Computed values

Compound  Case  Method  Remark  Result
non-crystalline In–Ga–Zn oxide with [In]:[Ga]:[Zn] = 1:1:4  Zn atom (bonded to 4 O; 2.78 Å from the defect) at interstitial H (charge -1; as a hydroxyl; nearest metals Zn at 2.5 Å, Zn at 2.7 Å, Zn at 2.8 Å, Zn at 2.8 Å and Ga at 3.0 Å)  HSE06 on r2SCAN geometries  such values missed their lab check; a learned potential made the glass; metals trap two of the electrons, and in HSE06 such forms are almost never as stable as charge +1; the sign means little, as η is near 1  QCC C_Q for Zn-67 -21.0 MHz
amorphous In-Zn oxide (In:Zn = 1:5)  Zn atom (bonded to 5 O at 1.97 to 2.26 Å), defect-free, quenched sample 5  HSE06 on r2SCAN geometries  such values missed their lab check; a learned potential made the glass  QCC C_Q for Zn-67 -18.8 MHz
amorphous Ga-Zn mixed oxide with a molar Ga-to-Zn ratio of 1:5  Zn atom (bonded to 4 O at 1.96 to 2.02 Å), defect-free, melt-quenched sample 7  HSE06 on r2SCAN geometries  such values missed their lab check; a learned potential made the glass  QCC C_Q for Zn-67 28.6 MHz
amorphous Ga-Zn mixed oxide with a molar Ga-to-Zn ratio of 1:2  Zn atom (bonded to 4 O; 3.40 Å from the defect) at an O vacancy holding one H (charge +1; as H on metal; the missing O was bonded to 1 Ga and 2 Zn; nearest metals Ga at 1.7 Å, Zn at 1.9 Å, Zn at 3.3 Å, Zn at 3.3 Å and Ga at 3.3 Å)  r²SCAN  such values missed their lab check; a learned potential made the glass  QCC C_Q for Zn-67 13.2 MHz; ηQ 0.64
amorphous In-Zn mixed oxide with a molar In-to-Zn ratio of 1:3  Zn atom (bonded to 4 O; 2.81 Å from the defect) at an O vacancy (charge +2; the missing O was bonded to 4 Zn; nearest metals Zn at 2.2 Å, Zn at 2.4 Å, Zn at 2.5 Å, Zn at 2.8 Å and Zn at 3.5 Å)  r²SCAN  such values missed their lab check; a learned potential made the glass  QCC C_Q for Zn-67 34.7 MHz; ηQ 0.53
amorphous In-Zn mixed oxide with a molar In-to-Zn ratio of 1:2  Zn atom (bonded to 4 O; 3.81 Å from the defect) at an O vacancy holding one H (charge +1; as H on metal; the missing O was bonded to 3 Zn; nearest metals Zn at 1.7 Å, Zn at 1.8 Å, Zn at 2.7 Å, Zn at 2.9 Å and Zn at 3.2 Å)  r²SCAN  such values missed their lab check; a learned potential made the glass; the sign means little, as η is near 1  QCC C_Q for Zn-67 15.0 MHz; ηQ 0.99
non-crystalline In–Ga–Zn oxide with [In]:[Ga]:[Zn] = 5:1:6  Zn atom (neighbours O at 1.86, 1.92, 1.98 and 2.29 Å; nearest metal Zn at 2.70 Å; 2.68 Å from the defect) at an O vacancy (charge +2; the missing O was bonded to 1 In and 2 Zn; nearest metals In at 2.2 Å, Zn at 2.7 Å, Zn at 2.8 Å, Zn at 2.8 Å and Zn at 3.0 Å)  r²SCAN  such values missed their lab check; a learned potential made the glass; includes a lasting rearrangement of the glass; the sign means little, as η is near 1  QCC C_Q for Zn-67 35.3 MHz; ηQ 0.86
amorphous Ga-Zn oxide (Ga:Zn = 1:1)  Zn atom (bonded to 4 O; 2.62 Å from the defect) at interstitial H (charge +1; as a hydroxyl; nearest metals Zn at 2.4 Å, Zn at 2.4 Å, Zn at 2.6 Å, Ga at 2.7 Å and Zn at 2.7 Å)  HSE06 on r2SCAN geometries  such values missed their lab check; a learned potential made the glass; includes a lasting rearrangement of the glass; the sign means little, as η is near 1  QCC C_Q for Zn-67 20.7 MHz